Computed values

Calculations on a shorted capacitor of tetragonal (P4mm) PbTiO3 (001) between VN(001) electrodes (16 cation planes thick, ending in TiO2 below and PbO above, rock-salt VN strained to fit the film, abrupt single-domain model, polarized away from the top interface) with r2SCAN+rVV10 (remark: not checked against measurements; the electrode is strained by up to 5.3%) yield a mid-film strain along the film normal, referenced to bulk with identical in-plane lattice constants of -0.4 %.